Compound, Space group, Method, Result
trigonal BaFeTeO6, P312, r2SCAN+U, Pugh ratio (K/G) 2.37; compressional wave velocity 5.32 km/s; shear sound velocity 2.77 km/s; average speed of sound 3.10 km/s; T_Debye 374 K; lower limit of lattice thermal conductivity 1.0 W/(m K)
monoclinic PbMnO3, P2/c, r2SCAN+U+rVV10, partial DOS of Pb 6s states at E_F per eV and Pb atom 0.10; partial DOS of Pb 6p states at E_F per eV and Pb atom 0.068; partial DOS of Mn 3d states at E_F per eV and Mn atom 0.57; partial DOS of O 2p states at E_F per eV and O atom 0.28
monoclinic CuSe2O5, C2/c, r2SCAN+rVV10, VB1–VB2 splitting in the spin channel of the VBM 0.00 eV
triclinic Tb2Cu(SO4)2(TeO3)2, P-1, r2SCAN+U, mean-field transition temperature T_MF without 4f moments 6.9 K; Weiss temperature neglecting the 4f magnetic moments -6.9 K
monoclinic KV10S16, P2/c, DFT (r2SCAN), partial DOS of V 3d states at E_F per eV and V atom 0.21; partial DOS of S 3p states at E_F per eV and S atom 0.042
tetragonal Sr2YCu2NbO8, P4/mmm, DFT (r2SCAN), mean Sr Bader volume 16.6 Å^3; mean Y Bader volume 12.0 Å^3; mean Cu Bader volume 9.5 Å^3; mean Nb Bader volume 8.4 Å^3; mean O Bader volume 12.7 Å^3
cubic Ni4PdAu, F-43m, DFT (r2SCAN), electron occupation of the 3d subshell per nickel atom 8.8; occupied Ni 3d band centre relative to E_F -1.84 eV; electron occupation of the 4d subshell per palladium atom 9.4; occupied Pd 4d band centre relative to E_F -2.78 eV; electron occupation of the 5d subshell per gold atom 9.7; occupied Au 5d band centre relative to E_F -4.70 eV
monoclinic UNp2Pu3N6, C2/m, DFT (r2SCAN), density of states at the Fermi level with spin-orbit coupling 0.59 per eV per atom